{"formula": "diamond (carbon)", "case": "point defect Li_C, overall spin moment 3 μB when the defect charge is 0, 2 μB when it is -1", "xc": "r²SCAN", "remark": "the spin is unsure; such values missed their lab check", "emission width at 0 K (hole capture at charge -1) [eV]": 0.26}